Computed values

r2SCAN predicts that Mn4Co3Pt (Pmmm) has a volume of 12.4 Å³ per atom.
r²SCAN+rVV10 gives barium gallium tin nitride (Ba2GaSnN) (P2_1/m, No. 11) an electrons per atom (filled shells, Ba 5p) of 6.0, a band centre from the Fermi level (filled shells, Ba 5p) of -13.54 eV, an electrons per atom (filled shells, Ga 4s) of 1.1, a band centre from the Fermi level (filled shells, Ga 4s) of -6.76 eV, an electrons per atom (filled shells, Ga 4p) of 1.8 and a band centre from the Fermi level (filled shells, Ga 4p) of -2.93 eV.
r2SCAN predicts that copper tin phosphide (Cu3SnP7) (P2_1/m, No. 11) has a nearest neighbours (P–P) of 2.19 Å, a nearest neighbours (Cu–P) of 2.26 Å and a nearest neighbours (Sn–P) of 2.62 Å.
r²SCAN+rVV10 shifted to the HSE06 gap predicts that U(P2S6)2 (I4_1/a, No. 88) has a computed onset above band gap of 0.02 eV, an onset of direct absorption at 10 per μm of 4.26 eV, a direct absorption at 589 nm of 0.00 per μm and an efficiency of an ideal solar cell 0.5 μm thick by direct absorption of 4.9 %.